C3 Pb1 Si3 Sn1 in P3m1, -0.8% biaxial strain in the (0001) plane by r²SCAN+rVV10 → energy relative to the unstrained cell 2.640 meV/atom, mean in-plane stress, positive in tension -3.460 GPa